Calculated properties

| compound | system | theory | remark | result |
|---|---|---|---|---|
| a regular Al-O bond near the interface of amorphous Al2O3 on monolayer WSe2 | 1.8 Å into the amorphous Al2O3 from interface 1, total charge 0, reaction: among the atoms of Al-O + H2, a step that breaks Al-O and H-H and forms Al-H, Al-O and O-H | r²SCAN+rVV10 | one path at one site in one model; a more direct path may be much lower; not checked against measurements | Ea (forward) 1.39 eV; barrier height for the reverse reaction 0.90 eV |
| otherwise clean Ge(001)-2×1, strained by −3.0% in its plane | reaction PH2* → PH* + H* (decomposition of an adsorbed fragment; the group's H moves to a surface Ge atom that is two bonds from its site, and its P atom bonds to a surface Ge atom that is two bonds from its site) at the two atoms of one dimer (Ge-PH2 and Ge-H), 2.41 nm² cell | rev-vdW-DF2//r²SCAN+rVV10 | not checked against measurements | reaction energy, E(products) − E(reactants) 0.44 eV; best-site reaction energy to the product, among the sites sampled 0.04 eV |